First-principles data

Formula & Space group & System & Method & Remark & Result \\
\hline
H-transfer step from adsorbed SiH$_{3}$Cl to the Cu(111) surface, SiH$_{3}$Cl* → SiH$_{2}$Cl* + H* & - & - & harmonic transition-state theory on r²SCAN+rVV10//rev-vdW-DF2 & the same calculation in rev-vdW-DF2 missed its lab check on barriers & log₁₀ of the forward rate constant k$_{f}$ (s⁻¹) at 200 °C 13.0; log₁₀ of the forward rate constant k$_{f}$ (s⁻¹) at 300 °C 13.1; log₁₀ of the forward rate constant k$_{f}$ (s⁻¹) at 400 °C 13.1; base-10 logarithm of the per-site reverse rate constant in s⁻¹ at 300 °C and unit coverages 8.8; log10 of the reactive sticking coefficient at 300 °C 0.0 \\
fluorinated m-HfO$_{2}$($\bar{1}$11) with 18.3 F/nm² & - & reaction Hf* + F* + HCl(g) → HfCl* + HF(g) at a top Hf atom (originally bonded to already come out onto the surface, 6.3 Å from its site, and has 6 F), reconstructed surface, 1.31 nm² cell & r²SCAN+rVV10 & not checked against measurements; the surface has many rebuilt forms, and lower ones may exist; the surface is metastable, as it has a lower form & ΔE$_{uptake}$ of the ligand 0.22 eV \\
titanium aluminum nitride (TiAlN$_{2}$) & I4$_{1}$/amd & vacancy-mediated Ru diffusion, ordered alloy, substitutional on the N site, paired with a N vacancy & RPBE on r²SCAN geometries & not checked against measurements; a lower path may be missing; activation energies built on it missed their lab check & E$_{m}$ (3D) 3.32 eV; energy of the highest solute–vacancy exchange transition state above the lowest-energy solute–vacancy pair 3.32 eV \\
silicon & - & Ag interstitial, charge state +1 & HSE06 (partly with r²SCAN force constants) + T-matrix & not checked against measurements & resonance frequency for phonon scattering 2.1 THz \\
magnesium oxide & - & S incorporated on the O sublattice & HSE06 & - & shortest S–O separation, defect charge +3 1.67 Å; S displacement from the ideal lattice site, charge state +3 0.58 Å; shortest S–Mg separation, defect charge +1 2.31 Å; S displacement from the ideal lattice site, charge state +1 0.00 Å \\
amorphous InGaZnO4 (cooled at 270 K/ps) & - & O atom (neighbours In at 2.12 Å (which has 4 O), In at 2.18 Å (5 O), In at 2.27 Å (5 O); 2.49 Å from the defect) with the most spin in its sphere at an O vacancy (charge +1; the missing O was bonded to 3 In and 1 Ga; nearest metals In at 1.5 Å, In at 2.1 Å, In at 2.4 Å, Ga at 2.8 Å and In at 3.6 Å) & HSE06 on r²SCAN geometries & not checked against measurements; a learned potential made the glass; this form is never the stable one in HSE06 & Fermi contact coupling A$_{iso}$ of ¹⁷O -96.0 MHz; smallest-magnitude principal value of the ¹⁷O hyperfine tensor -64.0 MHz; intermediate-magnitude principal component of the oxygen-17 hyperfine interaction -65.0 MHz; largest-magnitude principal value of the ¹⁷O hyperfine tensor -159 MHz \\
adsorbate-free Mo(110) & - & O atom (bonded to S, and to Mo of the surface; one of 2 alike) of intact adsorbed MeSO3H, θ = 0.89 nm⁻² & RPBE ΔSCF on r²SCAN+rVV10 geometries & its lab check passed, but had no case like this; at best metastable, as a reacted form is lower & Fermi-referenced O 1s XPS binding energy calibrated to a single measured peak 533.01 eV \\
free-standing HfO$_{2}$ slab (parent phase: monoclinic P21/c, orientation: ($\bar{1}$11), cation layers: 6) & - & bare, doped with 1 Ce for Hf per 44 Å² cell, dopants in the outermost cation layer & r²SCAN+rVV10 & this method missed its lab check & segregation energy from the film's middle (negative if favorable) -1.211 eV per Ce \\
TiN(111), with a full layer of O in the places of the next N, and H on one O in three, carrying the product of O-H* + MoCl5 → O-MoCl4* + HCl & - & reaction MoCl4* + H2 → MoHCl3* + HCl, 0.93 nm² surface unit cell, gas-phase pressure of 10 Pa & transition-state theory on optB88-vdW//r²SCAN+rVV10 & not checked against measurements; a higher saddle may lie on the way; an unconfirmed saddle; from a constrained structure, not a true saddle; the precursor's own reaction is doubtful & lg of the reactive collision probability at the surface at 250 °C -11.9 \\
pyridine adsorbed on GaN(0001), with OH on three in four of the top Ga atoms and H2O on the rest & - & molecular adsorption, coverage 0.95 nm⁻² & r²SCAN+rVV10 & not checked against measurements; the slab has an unscreened polarization field; the surface is metastable, as it has a lower form & electronic adsorption energy ΔE$_{ads}$, exothermic negative -0.76 eV \\
amorphous SiO2 with 4.1 OH per nm² & - & reaction C3H9OSi* + H* → C3H10OSi at a full inhibitor layer of hexamethyldisilazane (bound by SiMe3(NHSiMe3) + H* → SiC3H9* + SiC3H11N; 2.8 per nm²), 1.45 nm² cell & transition-state theory on optB88-vdW//r²SCAN+rVV10 & r2SCAN+rVV10 missed its lab check on layers' densities and losses; a lower path may exist; an unconfirmed saddle; one patch of a glass that a learned potential made; the slab has a lower form; with estimated vibrations & Arrhenius E$_{a}$ of the forward reaction at 250 °C 1.51 eV; log10 of the forward rate constant in s⁻¹ at 250 °C -1.1; log k$_{b}$ (base 10, backward reaction, s⁻¹) at 250 °C 10.5 \\
pseudomorphic tantalum on palladium (110) & - & - & r²SCAN+rVV10 & this method missed its lab check on wetting; the program warned about an electronic state; the slab's magnetism may be an artefact & ΔE per atom for adding monolayer 1 from unstrained bulk metal (< 0 for wetting) 0.02 eV; energy per atom to add ML 2, referenced to strain-free bulk metal 0.20 eV; energy per atom to add ML 3, referenced to strain-free bulk metal 0.07 eV; areal energy cost of depositing the first monolayer from the bulk metal (negative if favorable) 0.03 J/m²; energy released per atom on forming the first monolayer from free gas-phase atoms (positive if exothermic) 8.28 eV; energy per atom to bury the first monolayer beneath the top substrate layer -1.23 eV \\
decomposition of adsorbed CH$_{2}$C(C)C(C)CHCHC to adsorbed CH$_{2}$C(C)CCHCHC and adsorbed atomic carbon on the Ru(0001) surface & - & - & r²SCAN+rVV10//rev-vdW-DF2 & the same calculation in rev-vdW-DF2 missed its lab check & activation energy (E$_{a}$) relative to the adsorbed reactant state 1.33 eV \\
single gas-phase pair of neutral Ar and Hg atoms & - & for the lowest-energy unrestricted determinant found & scalar-relativistic r²SCAN & - & number of unpaired electrons (n$_{α}$ − n$_{β}$) at r = 1.3 Å 0.00; number of unpaired electrons (n$_{α}$ − n$_{β}$) at r = 1.4 Å 0.00; number of unpaired electrons (n$_{α}$ − n$_{β}$) at r = 1.5 Å 0.00; number of unpaired electrons (n$_{α}$ − n$_{β}$) at r = 1.6 Å 0.00; number of unpaired electrons (n$_{α}$ − n$_{β}$) at r = 1.8 Å 0.00; number of unpaired electrons (n$_{α}$ − n$_{β}$) at r = 2 Å 0.00 \\
Mg/Ti co-substituted wurtzite GaN with cation-site fractions of 4.17% Mg and 4.17% Ti & - & stress-free, Ga$_{44}$Mg$_{2}$Ti$_{2}$N$_{48}$ SQS supercell, one configuration & r²SCAN+rVV10 & not checked against measurements & cell length a 3.189 Å; cell parameter c 5.177 Å \\
amorphous In-Ga-Zn-O (In:Ga:Zn = 2:1:1) & - & O atom (bonded to 1 In and 2 Ga; 3.57 Å from the defect) at an O vacancy holding two H (charge 0; as two H on metals; the missing O was bonded to 1 In, 1 Ga and 2 Zn; nearest metals In at 1.9 Å, Ga at 2.0 Å, Zn at 2.1 Å, Zn at 2.2 Å and Zn at 3.6 Å) & r²SCAN & not checked against measurements; a learned potential made the glass; with the core hole its sign may differ & O 1s XPS binding energy shift (initial-state approximation) referenced to the mean of all O sites in the defect-free film -0.50 eV; initial-state oxygen 1s core-electron binding energy minus that of the same atom without the defect -0.05 eV \\
O vacancy in amorphous In–Ga–Zn–O with a cation ratio In:Ga:Zn of 1:1:4 & - & - & DD-PBE0 & a learned potential made the glass; not checked against measurements & standard deviation among samples of the long-range migration barrier measured from the deepest site, charge +2 0.14 eV \\
gaseous Fe(OH)2⁺ & - & cation of: dihydroxoiron & ωB97M-V//ωB97X-D3(BJ) & - & 2S+1 (ground state) 6 \\
amorphous In-Ga-Zn oxide (In:Ga:Zn = 4:1:1) & - & O atom (bonded to 3 In; 3.74 Å from the defect) at interstitial H (charge -1; as a hydroxyl; nearest metals In at 2.3 Å, Zn at 2.4 Å, In at 2.5 Å, Zn at 2.5 Å and In at 2.7 Å) & LAK on r²SCAN geometries & such values missed their lab check; a learned potential made the glass; it may ionize in a larger cell; metals trap two of the electrons, and in HSE06 such forms are almost never as stable as charge +1 & ¹⁷O C_Q 2.49 MHz \\
N_O in amorphous In-Ga-Zn-O (In:Ga:Zn = 2:2:1) & - & threefold O site in the pristine host, with Ga at 1.89 Å and In at 2.08 and 2.09 Å & HSE06 & a learned potential made the glass; not checked against measurements, and a related check on crystals missed; a single hole may be bound too weakly; one site in one model & donor ionization energy (+1/0) 0.01 eV; acceptor level (0/-1) below E$_{c}$ 1.15 eV; donor level (+1/0) above E$_{v}$ 2.60 eV; acceptor ionization energy (0/-1) 1.45 eV \\
one Rh atom on free-standing graphene with a divacancy whose 4 rim atoms each carry one H & - & where it lands & r²SCAN+rVV10 & this method missed its lab check & out-of-plane distance from the center plane of the sheet 1.50 Å \\
α-quartz GeO2 & P3121 & F on O's site, charge -1, atom: O with 2 Ge at 1.73 to 1.86 Å, 2.7 Å from the defect & r²SCAN & - & ground-state Bader charge of O -1.25 e; defect-induced change in the Bader charge on oxygen 0.01 e \\
freestanding (001)-oriented HfO$_{2}$ thin film 6 cation layers thick, cut from the ferroelectric orthorhombic Pca2_1 phase & - & polar axis c, 1×2 cell, with 2 × (OH⁻ added on the positive face and H⁺ added on the negative face), doped with 1 Zr for Hf per 52 Å² cell, dopants in the middle layers & PBEsol on r²SCAN+rVV10 geometries & not checked against measurements & solution energy (taking up monoclinic ZrO2 and giving off monoclinic HfO2) -0.017 eV per Zr \\
reaction NiCp(NO)* → Ni(cyclo[CCHCHCHCH])(NO)* + H* on Al/Ni-terminated NiAl(110) & - & - & optB88-vdW//rev-vdW-DF2 & the same calculation in rev-vdW-DF2 missed its lab check & activation energy (E$_{a}$) relative to the adsorbed reactant state 1.66 eV; E$_{TS}$ − E(gas-phase reactant) -0.57 eV \\